Simulation summary

crystalline V3AlN4/HfO2 by r2SCAN (remark: a learned potential made the glass) => work function of the parted electrode 3.093 eV, unrelaxed work of separation 1.932 J/m²
crystalline PdRu on amorphous Al2O3 with 4.5 O/nm² between them by r2SCAN (remark: a learned potential made the glass) => work function of the parted electrode 5.911 eV, unrelaxed work of separation 1.730 J/m²
crystalline MoZrC2/HfO2 by r2SCAN (remark: a learned potential made the glass) => work function of the parted electrode 3.436 eV, unrelaxed work of separation 1.706 J/m²
crystalline Ru3Ta/ZrO2, interfacial oxygen 2 nm⁻² by r2SCAN (remark: a learned potential made the glass) => work function of the parted electrode 4.995 eV, unrelaxed work of separation 2.729 J/m²
largely disordered CaMo/ZrO2, interfacial oxygen 2 nm⁻² by r2SCAN (remark: a learned potential made the glass) => work function of the parted electrode 2.929 eV, unrelaxed work of separation 3.660 J/m²
largely disordered HfSr/Al2O3, interfacial oxygen 2 nm⁻² by r2SCAN (remark: a learned potential made the glass) => work function of the parted electrode 2.754 eV, unrelaxed work of separation 3.969 J/m²
crystalline W3MoN4/Al2O3, interfacial oxygen 4.5 nm⁻² by r2SCAN (remark: a learned potential made the glass) => work function of the parted electrode 5.847 eV
NbPt on amorphous HfO2 by r2SCAN (remark: a learned potential made the glass) => work function of the parted electrode 4.023 eV, unrelaxed work of separation 2.812 J/m²
largely disordered Zr3Ni/Al2O3 by r2SCAN (remark: a learned potential made the glass) => work function of the parted electrode 3.342 eV, unrelaxed work of separation 4.015 J/m²
largely disordered HfRu/ZrO2, interfacial oxygen 2 nm⁻² by r2SCAN (remark: a learned potential made the glass) => work function of the parted electrode 3.978 eV, unrelaxed work of separation 4.445 J/m²
Ru3W/HfSiO4 by r2SCAN (remark: a learned potential made the glass) => work function of the parted electrode 4.330 eV, unrelaxed work of separation 1.228 J/m²
IrSi3 on amorphous HfO2 by r2SCAN (remark: a learned potential made the glass) => work function of the parted electrode 4.719 eV, unrelaxed work of separation 2.011 J/m²